Simulation summary

[a study of an altermagnet's splitting in HSE06 (with r²SCAN's k-mesh correction)] VMnCuO5 [C2/c] (remark: from a coarse k-mesh): average altermagnetic splitting ⟨ΔE⟩ from HSE06 = 0.132 eV
[a study of an altermagnet's splitting in HSE06 (with r²SCAN+U's k-mesh correction)] MoZrBa2O6 [P4_2/mmc] (remark: from a coarse k-mesh): average altermagnetic splitting ⟨ΔE⟩ from HSE06 = 0.033 eV
[a study of an altermagnet's splitting in HSE06 (with r²SCAN+rVV10's k-mesh correction)] Mn2CdCs2S4 [P4_2/nnm] (remark: from a coarse k-mesh): average altermagnetic splitting ⟨ΔE⟩ from HSE06 = 0.052 eV
[a test of r²SCAN+U's magnetic order (no splitting calculated)] ReCr2O6 [P4_2/mnm]: average altermagnetic splitting ⟨ΔE⟩ from HSE06 = 0.000 eV
[a study of an altermagnet's splitting in HSE06 (with r²SCAN's k-mesh correction)] MnCa2SbO6 [P2_1/c] (remark: from a coarse k-mesh): average altermagnetic splitting ⟨ΔE⟩ from HSE06 = 0.015 eV
[a test of r²SCAN+rVV10's magnetic order (no splitting calculated)] Mn(SeO3)2 [P21/c]: average altermagnetic splitting ⟨ΔE⟩ from HSE06 = 0.000 eV
[a test of r²SCAN+U's magnetic order (no splitting calculated)] Fe2LiOF5 [I4_1md]: average altermagnetic splitting ⟨ΔE⟩ from HSE06 = 0.000 eV
[a test of r²SCAN+rVV10's magnetic order (no splitting calculated)] ReCsF6 [P-1]: average altermagnetic splitting ⟨ΔE⟩ from HSE06 = 0.000 eV
[a study of an altermagnet's splitting in HSE06 (with r²SCAN's k-mesh correction)] Mn2CN2S [P-6m2]: average altermagnetic splitting ⟨ΔE⟩ from HSE06 = 0.077 eV
[a study of an altermagnet's splitting in HSE06 (with r²SCAN's k-mesh correction)] hexagonal NiSe [P63/mmc] (remark: from a coarse k-mesh): average altermagnetic splitting ⟨ΔE⟩ from HSE06 = 0.521 eV
[a study of an altermagnet's splitting in HSE06 (with r²SCAN+U's k-mesh correction)] CoICl [Cc]: average altermagnetic splitting ⟨ΔE⟩ from HSE06 = 0.076 eV
[a study of an altermagnet's splitting in HSE06 (with r²SCAN+rVV10's k-mesh correction)] ScMnLiSe3 [P6_322]: average altermagnetic splitting ⟨ΔE⟩ from HSE06 = 0.091 eV